Zr$_{2}$CN (space group No. 59) (SL with (m, n) = (2, 2)) was studied in DFT (r2SCAN), where its mean distance from C to its 6 nearest neighbours equals 2.316 Å.